Computed values

Task: estimate the PBE+D4 result for a neutral K vacancy (next to 4 Ag, 4 Se and 1 Te) in K2Ag2SeTe (space group P4mm) (24-atom cell).
Answer: computed width of the largest electronic gap close to E_F 0.740 eV and computed occupied-unoccupied gap 0.000 eV

Task: estimate the r2SCAN+D3(BJ) result for Bi₃Sb₃Se₄Te₅ (space group P1, no. 1).
Answer: computed width of the largest electronic gap close to E_F 0.516 eV and computed occupied-unoccupied gap 0.516 eV

Q: What does HSE06@PBE give for a neutral In antisite on the Ga site (InGa) (site 3 of 5) in InGa₅N₆ (space group Pm, no. 6) (simulation box of 24 atoms)?
A: The computed width of the largest electronic gap close to E_F is 1.969 eV and the computed occupied-unoccupied gap is 1.969 eV.

Task: estimate the r2SCAN meta-GGA result for Mg₅Zn₂O₇ (space group C2/m, no. 12).
Answer: computed width of the largest electronic gap close to E_F 3.743 eV and computed occupied-unoccupied gap 3.743 eV

Task: estimate the HSE06@PBE result for a substitutional Sn impurity at the Ge site (SnGe) in ordered Ge₀.₁₂₅Si₀.₈₇₅ (space group Pmm2, no. 25) (1/4 substitution).
Answer: computed width of the largest electronic gap close to E_F 0.999 eV and computed occupied-unoccupied gap 0.999 eV

Task: estimate the DFT-LDA result for a substitutional Mg impurity at the Sc site (MgSc) in thortveitite (scandium pyrosilicate) (space group C2/m, no. 12) (dopant: Mg, 25%).
Answer: computed width of the largest electronic gap close to E_F 4.273 eV and computed occupied-unoccupied gap 0.000 eV

Task: estimate the HSE06 hybrid DFT result for a neutral N interstitial (Nᵢ) in ordered In₀.₁₂₅Ga₀.₆₂₅Sc₀.₂₅N (space group P4̄2m, no. 111) (simulation box of 32 atoms).
Answer: computed width of the largest electronic gap close to E_F 2.063 eV, computed occupied-unoccupied gap 2.063 eV, total magnetization of the cell 1 Bohr magnetons and largest atomic spin magnetic moment 0.213 Bohr magnetons

Task: estimate the PBE0@PBE result for PbSi₂C₃ (space group Imm2, no. 44).
Answer: computed width of the largest electronic gap close to E_F 2.123 eV and computed occupied-unoccupied gap 2.123 eV

Q: What does r2SCAN meta-GGA give for a neutral N vacancy in spinel Sn3N4 (space group Fd-3m) (28-atom cell)?
A: The computed width of the largest electronic gap close to E_F is 0.479 eV and the computed occupied-unoccupied gap is 0.000 eV.
Experiment gives undoped Sn3N4 (γ, spinel, Fd-3m) a band gap of 1.6 eV (direct, approximate).

Q: What does r2SCAN+D3(BJ)-ATM give for alumotantite (aluminium tantalate)?
A: The computed width of the largest electronic gap close to E_F is 3.906 eV and the computed occupied-unoccupied gap is 3.906 eV.

Q: What does r2SCAN meta-GGA give for gallium(III) phosphide (space group R3̄m, no. 166)?
A: The computed width of the largest electronic gap close to E_F is 1.024 eV and the computed occupied-unoccupied gap is 1.024 eV.
As measured, GaP (F-43m) has a band gap of 2.25 eV (p-type).

Q: What does HSE06@PBE give for cubic zinc(II) sulfide?
A: The computed width of the largest electronic gap close to E_F is 3.322 eV and the computed occupied-unoccupied gap is 3.322 eV.
In experiments on it, the band gap is 3.6 eV (β, 0 K).